Computed values

At the DFT-r2SCAN level, a (10-110) slab of LaZr$_4$C$_2$N$_3$ [R-3m] shows a non-dissociative NH$_3$ adsorption energy with the r2SCAN functional of -0.80 eV.

At the r2SCAN+U+rVV10 level, Ni(NO3)2 [R-3] shows a compression modulus of 27 GPa.

According to DFT-r2SCAN, Ni$_{16}$TlGe$_{15}$ [Pm] has a G of 63 GPa and an elastic modulus (E) of 165 GPa.

At the DFT-r2SCAN level, a (30-31) slab of ThNi$_2$Ir$_3$ [P6/mmm] (spin polarization neglected) shows a specific surface energy of 2.36 J m⁻².

At the r2SCAN+rVV10 level, Sr$_5$Bi$_2$Te$_2$ [R3] shows a compression modulus of 32 GPa.

According to DFT-r2SCAN, YTi5Pt5AuSnGe5 [Pmm2] has a heat of formation of -0.90 eV atom⁻¹.

According to DFT-r2SCAN, HfZr$_2$Ge [P4$_2$/n] has a heat of formation of -0.56 eV atom⁻¹.

According to DFT-r2SCAN, a (20-1) slab of Cu$_2$In$_2$Se$_3$S [C2] has a specific surface energy of 0.45 J m⁻².

According to r2SCAN+U+rVV10, HfV2O6 [C2/m] has an atomic volume of 13.2 Å³/atom.

At the DFT-r2SCAN level, Nb$_3$Fe$_3$Al$_2$ [C2/c] (remark: the magnetic order is undecided) shows a net magnetization of 0.00 μ_B/atom.

According to DFT-r2SCAN, a (111) slab of IrBe$_4$Al [F-43m] (remark: may be polar) has a specific surface energy of 2.32 J m⁻².

At the DFT-PBEsol level, a (0001) slab of Ti$_2$PbB$_2$ [P-6m2] shows a work function Φ of 4.62 eV.